| Crystal | System | Functional | Remark | Cl 2p3/2 core-level binding energy (CLBE, from the surface's pre-adsorption vacuum level, aligned to one measured peak) [eV] |
|---|---|---|---|---|
| hydroxylated α-Al2O3(0001) (15.3 bridging OH/nm²) | Cl atom (in ClHf; bonded to Hf) of the adsorbed product of the step O-H* + (O)2HfCl2* → (O)3HfCl* + HCl (earlier: HfCl4 binds at O-H and loses Cl as HCl, then the grafted group loses Cl as HCl to another O-H), coverage 0.73 per nm² | HSE06 ΔSCF on r2SCAN+rVV10 geometries | its lab check passed, but had no case like this; the product may have lower forms | 203.06 |